| Formula | Case | Functional | Remark | E_ads (negative for stable adsorption) [eV] |
|---|---|---|---|---|
| enol Hacac on the unpassivated copper (100) surface | molecularly adsorbed at 0.99 per nm² | r2SCAN+rVV10 in VASP | this method missed its lab check | -0.97 |
| CO adsorbed on amorphous SiO2 (F: 4.1 nm⁻²) | molecularly adsorbed at 0.69 per nm² | ωB97M-V//r2SCAN+rVV10 | not checked against measurements; one small patch, and a learned potential made the glass; the surface is metastable, as it has a lower form | -0.21 |